Calculations on FeNbF6 (Fm-3m) (+1% biaxial strain in the (001) plane) with PBEsol yield a min. optical phonon freq. at Γ (imag. as negative) of 50.27 cm-1.
With r2SCAN, we obtain for Sr4SbTe2Cl (I4/mmm) (+2.4% biaxial strain in the (100) plane) a min. optical phonon freq. at Γ (imag. as negative) of -31.07 cm-1, a direction-averaged optical dielectric constant of 5.334 and a static refractive index n(0) averaged over directions of 2.310.
Calculations on Sc$_{2}$TiSiC (P4/mmm, #123) (fixed Sc$_{2}$TiGaC cell) with MACE-MPA-0 (machine-learned potential) yield a min. optical phonon freq. at Γ (imag. as negative) of 102.7 cm-1.
Calculations on YAgSSe (R-3m) with PET-MAD-S 1.6 (machine-learned potential) yield a min. optical phonon freq. at Γ (imag. as negative) of 49.10 cm-1.